At the DD-PBE0 on HSE06 geometries level, a defect pair of lithium at the zinc position and silicon at the gallium position (Li_{Zn}–Si_{Ga}) in InGaZnO4 [P2/m, no. 10] (Ga and Zn ordered in rows, charge +1, spin 1/2, about C1 symmetry, nucleus: Li with 4 O at 1.92 to 2.11 Å, part of the defect, 2.02 Å from the atom with the most spin) shows an isotropic ⁷Li hyperfine coupling a of -3.03 MHz, an axial ⁷Li hyperfine coupling b (A∥ = a + 2b) of 2.57 MHz, a quadrupole coupling eQVzz/h of ⁷Li of 0.14 MHz and a net spin on the atom (in its Voronoi cell) of -0.005 electrons.